Calculated properties

SiI3CH3 adsorbed on Si-terminated PtSi(011) (axes b < a < c) by rev-vdW-DF2 → zero-point energy change on adsorption 0.01 eV, net Bader charge on the adsorbate 0.03 e, work function change on adsorption (one adsorbate per 1.58 nm²) -0.55 eV, highest harmonic wavenumber of the adsorbate 3039 cm-1
SiF4 adsorbed on Mo(110) by rev-vdW-DF2 → zero-point energy change on adsorption 0.01 eV, net Bader charge on the adsorbate -0.10 e, work function change on adsorption (one adsorbate per 1.12 nm²) -0.09 eV, highest harmonic wavenumber of the adsorbate 978 cm-1